Computed values

fluorinated wurtzite ZnO(10-10), with 11.9 F per nm², surface O atom (bonded to 2 Zn, and to Mo of the adsorbate; 1.8 Å below the adsorbate-free surface's top heavy atom) beside intact adsorbed MoO2Cl2, coverage 0.75 per nm²
functional: r2SCAN on r2SCAN+rVV10 geometries
remark: the surface is metastable, as it has a lower form; partly dissociated, with a bond stretched by over 18%; at best metastable, as a reacted form is lower; a bond of the surface opens
Bader charge of O (ground state): -1.15 e
Bader charge of O (with the core hole, counting its charge): -0.75 e

hydroxylated rutile SnO2(110) with surface densities of 4.7 terminal and 4.7 bridging OH per nm², surface O atom (bonded to H and Sn, and to In of the adsorbate; donating an H bond to O; 0.1 Å above the adsorbate-free surface's top heavy atom) beside the adsorbed product of the step O-H* + InMe3 → O-InMe2* + CH4, coverage 0.78 per nm²
functional: r2SCAN on r2SCAN+rVV10 geometries
remark: the product may have lower forms
Bader charge of O (ground state): -1.29 e
Bader charge of O (with the core hole, counting its charge): -0.82 e